{"compound": "tetragonal In₂TeSe₄", "space_group": "I4/m", "system": "temperature: 300, doping: 20", "method": "a constant relaxation time in r2SCAN with spin-orbit coupling", "Seebeck coefficient with 10²⁰ electrons per cm³ at 300 K from the bands alone [μV/K]": -85, "Seebeck coefficient with 10²⁰ holes per cm³ at 300 K from the bands alone [μV/K]": 349}
{"compound": "tetragonal CuHfSi", "space_group": "I4/mmm", "method": "r2SCAN, from the Fermi surface", "mean plasma frequency [eV]": 4.41}